tetragonal K₃CuS₂ in I4₁/amd, tetragonal; HSE06; effective mass of electrons 0.42 m_0
monoclinic C₇H₃IN₄ in P2₁, monoclinic, at p = 4.5 GPa; HSE06+D3(BJ) (remark: doubtful); effective mass of electrons 2.47 m_0
monoclinic ordered BiSe₁.₇₅S₀.₂₅ in Cm, monoclinic, under uniaxial strain of -1.6% in the [010] direction; rev-vdW-DF2; effective mass of electrons 0.22 m_0
LiHf2N3 in P-3m1; LDA; effective mass of electrons 0.58 m_0
rhombohedral CaSbSe₃ in R3̄, rhombohedral, lattice parameters set to CaSbS₃ values; rev-vdW-DF2; effective mass of electrons 0.55 m_0
monoclinic MgMnO₂ in P2₁/m, monoclinic, [100]–[010] shear strain: +1.5%; PBEsol (remark: doubtful); effective mass of electrons 1.81 m_0
rhombohedral In₃GaAl₃P₇ in R3m, rhombohedral, (0001) biaxial strain, ε_∥ = +2%, ε_⊥ = 0; PBEsol; effective mass of electrons 0.12 m_0
MgCuP in P4/nmm; MS2; effective mass of electrons 0.47 m_0
trigonal LaHfPO₆ in P312, trigonal; HSE12s; effective mass of electrons 0.61 m_0
trigonal Mg₂GeO₄ in P3̄m1, trigonal; PBEsol; effective mass of electrons 0.37 m_0
tetragonal Ag₃CuS₂ in I4₁/a, tetragonal, (001) biaxial strain, ε = +1.6%; AM05; effective mass of electrons 0.48 m_0
monoclinic SiBr₄ in C2/c, monoclinic, at p = 8 GPa; PBEsol+D3; effective mass of electrons 0.99 m_0